Computed values

Q: What does HSE give for a cadmium substitutional on silicon (Cd_Si) in C40 CrSi2 (2.08% Cd-doped)?
A: The calculated largest energy gap near the Fermi level is 1.109 eV and the calculated HOMO-LUMO energy gap ΔEHL is 0.000 eV.
In the lab, undoped CrSi2 (C40 hexagonal, P6222) shows a band gap of 0.35 eV (indirect).